InCdPS [R3m, No. 160], nitrogen at the sulfur position
functional: r²SCAN+rVV10 with HSE06 band edges
(0/1-) level relative to the valence band maximum: 0.06 eV
(0/1-) level's depth below the conduction band minimum: 1.52 eV

aluminum vanadate [I-4, No. 82], magnesium at the aluminum position
functional: r²SCAN with HSE06 band edges
remark: further charges may be stable
(0/1-) level relative to the valence band maximum: 1.75 eV
(0/1-) level's depth below the conduction band minimum: 3.27 eV

Gd2S3-type yttrium oxide [Pnma, No. 62]
functional: r²SCAN with HSE06 band edges
p-type limit of EF − EV: 0.96 eV
EC − EF at the n-type dopability limit: -0.78 eV

Cu2CdGeTe2S2 [C2]
functional: r²SCAN with HSE06 band edges
p-type limit of EF − EV: 0.01 eV
EC − EF at the n-type dopability limit: 0.39 eV

rock-salt lead selenide [Fm-3m, No. 225], selenium antisite on the lead site
functional: r²SCAN+rVV10 with HSE06 band edges
remark: further charges may be stable
(0/2-) level relative to the valence band maximum: 0.12 eV
(0/2-) level's depth below the conduction band minimum: 0.61 eV

orthorhombic zinc monoarsenide, phosphorus at the arsenic position, in the growth limit that most favours this defect
functional: r²SCAN with HSE06 band edges
defect formation energy with EF halfway between the VBM and CBM: 0.15 eV

InTaP2O12S [Cc, No. 9], tin at the indium position, in the growth limit that most favours this defect
functional: r²SCAN with HSE06 band edges
E_f(q = +1, EF = E_VBM): -2.98 eV
E_f(q = 0, EF = E_VBM): 0.61 eV
E_f(q = -1, EF = E_VBM): 5.53 eV

distorted perovskite calcium hafnium sulfide, missing sulfur atom, direct coordinates 0.47 0.25 0.62, Wyckoff symbol 4c
functional: r²SCAN with HSE06 band edges
remark: further charges may be stable
(2+/1+) level relative to the valence band maximum: 2.12 eV
(2+/1+) level's depth below the conduction band minimum: 0.22 eV

VTa5C6 [C2/m, No. 12]
functional: DFT (r2SCAN)
cell volume per atom: 10.9 Å^3/atom

double perovskite IrLa2NaO6, (010)-oriented surface, O-terminated, with O and La beneath
functional: DFT (r2SCAN)
mean tensile surface stress (τ11 + τ22)/2: -0.1 N/m

tin monoxide [Pmn21, No. 31], indium at the tin position
functional: DD-RSH-CAM
(1+/0) level relative to the valence band maximum: 0.44 eV
(1+/0) level's depth below the conduction band minimum: 1.97 eV
(0/1-) level relative to the valence band maximum: 1.13 eV
(0/1-) level's depth below the conduction band minimum: 1.29 eV

InN [F-43m], Nd on In's site, in equilibrium with the phases into which the crystal would decompose
functional: r²SCAN with HSE06 band edges
E_f(q = 0, EF = E_VBM): 0.83 eV